According to GGA-PBEsol, Nb2WB6 [#166] (remark: doubtful: the cell and its end members may not have kept one structure) has a mixing enthalpy with respect to P6/mmm NbB2 and P6/mmm WB2 of -3.865 meV/atom.